compound	symmetry	system	functional	remark	result
InGaZnO4	-	recoiling O atom, layered, Ga/Zn-ordered structure, axes b < a < c, bonded to 2 Ga and 2 Zn, 182-atom cell at 0 K, kicked about 3° off the line of one of its bonds, towards that neighbour, 3° from pointing at a bonded neighbour, 82° from the c axis, on a line that passes 0.1 Å from the Ga atom 1.9 Å ahead, one trajectory after a recoil of 35.7 eV	r2SCAN molecular dynamics	may be off, as a trajectory didn't conserve energy well	time of the highest potential energy 5.0 fs; distance of the struck atom from its site (at the highest potential energy) 0.85 Å; closest Ga-Ga approach in the cell 2.92 Å; closest Ga-In approach in the cell 2.23 Å; closest Ga-O approach in the cell 1.07 Å; closest Ga-Zn approach in the cell 2.00 Å
Mo$_3$Si(110) surface reaction SiH$_4$* → SiH$_3$* + H* (Si-terminated slab, 8.9 at./nm² of preadsorbed Si)	-	supercell area of 1.35 nm²	RPBE//rev-vdW-DF2	it binds differently on the clean surface	energy of the transition state less that on the clean surface, both relative to the gas 1.28 eV
pristine Rh(111)	-	surface Rh atom (bonded to 9 Rh, and to N of the adsorbate; 0.1 Å above the adsorbate-free surface's top heavy atom) beside intact adsorbed HNEtMe, adsorbate coverage of 1.01 per nm²	r2SCAN on r2SCAN+rVV10 geometries	-	Bader charge of Rh (ground state) 0.11 e; Bader charge of Rh (with the core hole, counting its charge) -0.02 e
excess In atom in non-crystalline La$_2$O$_3$	-	total charge +2, E$_F$ halfway between the band edges, sample mean over cells with the metal at each cell's lowest-energy site	DFT-r2SCAN	not checked against measurements; a learned potential made the glass; an electronic state is unsure; the glass settled further in some cells	solution energy (against bulk In) 0.28 eV; solution energy (against a free In atom) -2.12 eV
gas-phase dissociation FeCpEt(CO)2⁻ → FeCp(CO)2⁻ + C2H5	-	-	ωB97M-V//ωB97X-D3(BJ)	not checked against measurements; the double hybrid and the other functionals disagree	dissociation energy at 0 K 0.90 eV
o-hafnium dioxide	Pca2$_1$, #29	Si–Zr complex (Si$_\text{Hf}$–Zr$_\text{Hf}$), charge +1, spin 1/2, about C1 symmetry, nucleus: O with 1 Zr at 2.00 Å and 2 Hf at 2.13 to 2.22 Å, 2.84 Å from the atom with the most spin	DFT-HSE06	the electron may be partly the host's own	principal ¹⁷O hyperfine value (smallest in size) -0.57 MHz; principal ¹⁷O hyperfine value (middle in size) -0.68 MHz; principal ¹⁷O hyperfine value (largest in size) -13.5 MHz; core-polarization part of the isotropic ¹⁷O hyperfine coupling 3.44 MHz
α-aluminium oxide	R$\bar{3}$c, #167	La–Cu complex (La$_\text{Al}$–Cu$_\text{i}$), charge 0, spin 1/2, about C1 symmetry, nucleus: Cu with 3 O at 1.95 to 2.00 Å and 1 Al at 2.17 Å, part of the defect and with the most spin	DD-PBE0 on HSE06 geometries	transition-metal guests' couplings missed their lab check; this charge is never the stable one	isotropic ⁶³Cu hyperfine coupling a 2913 MHz; axial ⁶³Cu hyperfine coupling b (A∥ = a + 2b) 62.6 MHz
the reaction Al(CH3)2Cl* → Al(CH3)2* + Cl* on Al-terminated Al3Ti(110) precovered with 3.6 CH3CH(CH3)O per nm²	-	1.4 nm² cell	harmonic transition-state theory on rev-vdW-DF2	this method missed its lab check on clean surfaces' barriers; the layer rearranges into a higher form than its reference, and a lower one may exist; an adsorbed state may be short-lived; the saddle has no imaginary mode on a rigid slab; may be too fast, as any rise to the separated fragments isn't counted	log10 of the forward rate constant in s⁻¹ (200 °C) 6.6; log10 of the forward rate constant in s⁻¹ (300 °C) 7.6; log10 of the forward rate constant in s⁻¹ (400 °C) 8.2
HfZrO4	Pc	Ta on Hf's site, polar orthorhombic phase, Hf and Zr in alternate (001) planes, charge -1, spin 1, about C1 symmetry, nucleus: O with 1 Hf at 2.09 Å, 1 Zr at 2.10 Å and 1 Ta at 2.11 Å, 2.11 Å from the atom with the most spin	r2SCAN on HSE06 geometries	-	quadrupole coupling eQVzz/h of ¹⁷O 1.85 MHz; net spin on the atom (in its Voronoi cell) 0.059 electrons
reaction Ru(acac)2(CO)2* → Ru(acac)(CO)2* + acac* on Al-terminated RuAl(100) precovered with 1.9 CH3CH(CH2)CH3 per nm²	-	1.61 nm² cell, acac: acetylacetonate	RPBE//rev-vdW-DF2	the top lies below the separated reactants or products	activation barrier from the adsorbed reactant -0.07 eV
H-covered Ge(111)	-	neutral Pb atom on Ge's site, 1.25 nm² cell	r2SCAN+rVV10	this method missed its lab check	segregation energy from the eighth atomic layer to the top atomic layer (negative if favourable) 0.17 eV; segregation energy from the eighth atomic layer to the second atomic layer (negative if favourable) -0.04 eV; segregation energy from the eighth atomic layer to the third atomic layer (negative if favourable) -0.07 eV; segregation energy from the eighth atomic layer to the fourth atomic layer (negative if favourable) -0.02 eV
wurtzite ZnO(10$\bar{1}$0), hydroxylated with 3.0 nm⁻² terminal OH, 3.0 nm⁻² bridging OH and 3.0 nm⁻² H$_2$O	-	reaction O-H* + SiH2Cl2 → O-SiH2Cl* + HCl (first ligand exchange), 1.34 nm² supercell	transition-state theory on ωB97M-V//r2SCAN+rVV10	r2SCAN+rVV10 missed its lab check on barriers; a higher saddle may lie on the way	log10 of the rate constant of crossing the barrier in s⁻¹ (from the adsorbed state, 400 °C) 6.9
heavily C-doped InN (P6₃mc) at a doping level of 8.9×10²⁰ cm⁻³ (2.78% of In replaced)	-	q = 0 dopants in a periodic supercell, undoped-host r2SCAN lattice parameters, site symmetry C$_s$, scalar-relativistic	LAK on r2SCAN geometries	the same calculation in HSE06 missed its lab check	computed change in the band gap on doping (between the host-like band edges) -0.108 eV
Sn at the (10$\bar{1}$3)[1$\bar{2}$10] symmetric tilt grain boundary in hcp Ru	-	1.5 solute atoms/nm²	RPBE	the same calculation in r2SCAN missed its lab check	segregation energy from its most stable site in bulk Ru (negative if bound) (most stable site) -0.78 eV
pristine Co(0001)	-	surface Co atom (bonded to H and 9 Co; level with the adsorbate-free surface's top heavy atom; one of 2 alike) beside the adsorbed product of the step OMe* → H2C=O* + H* (earlier: OMe is adsorbed alone), adsorbate coverage of 1.19 per nm²	r2SCAN ΔSCF on r2SCAN+rVV10 geometries	the product may have lower forms; about the mean of a spin-split line	core-level Co 2p3/2 binding-energy shift (relative to the substrate's own line) -0.09 eV; initial-state part of the Co 2p3/2 shift (relative to the substrate's own line) -0.08 eV; final-state (screening) part of the Co 2p3/2 shift (relative to the substrate's own line) -0.01 eV
Hf$_2$Si$_2$O$_5$N$_2$ in the amorphous state	-	reaction Si-O + H2 → Si-H + H-O of one molecule with one Si-O bond, at one 1.63 Å bond picked for a low product, with the attacked Si bonded to 1 O and 3 N, and the leaving O to 1 Si and 2 Hf at angles of 123° and 126° to the bond	transition-state theory on r2SCAN+rVV10	not checked against measurements; a learned potential made the glass; may be several orders of magnitude too high; the search is unsure in glasses with a metal; the highest of 2 saddles; a higher saddle may lie on the way; no tunnelling or back reaction	log10 of the rate constant in s⁻¹ (once the molecule is beside the bond, 25 °C) -52.7; log10 of the rate per bond in s⁻¹ (in equilibrium with the gas at 1 bar, 25 °C) -55.6